DFT results

## a-InGaZnO4 at a low density of 5.53 g/cm³, O atom (neighbours Ga at 1.84 Å (which has 3 O), Zn at 1.95 Å (4 O), In at 2.16 Å (6 O); 3.06 Å from the defect) at an O vacancy (charge 0; the missing O was bonded to 1 In, 2 Ga and 1 Zn; nearest metals Ga at 1.7 Å, Zn at 1.8 Å, In at 2.4 Å, Ga at 2.5 Å and Ga at 3.4 Å)
HSE06 on r2SCAN geometries results
remark: such values missed their lab check; a learned potential made the glass
¹⁷O quadrupole coupling C_Q (eQV_zz/h): 4.50 MHz
quadrupole asymmetry parameter η: 0.75

## In-Ga-Zn oxide (amorphous, 1:2:1 metal atomic ratio), O atom (bonded to 4 Zn at 1.88 to 2.33 Å), quenched sample no. 3, free of defects
HSE06 on r2SCAN geometries results
remark: such values missed their lab check; a learned potential made the glass
¹⁷O quadrupole coupling C_Q (eQV_zz/h): 2.53 MHz